Q: What does BEEF-vdW give for a neutral Si-on-Ni antisite (4-fold site) in La2Ni3ZnSi4 (space group P-4m2) (30-atom cell, from the pure elements) (remark: doubtful: it includes the strain energy of another functional's geometry)?
A: The E_f is 0.6 eV.

Q: What does PBEsol give for MgHfBi (100) (space group P4/nmm) (4.3 Å thick film)?
A: The γ_surf is 1.2 J m⁻².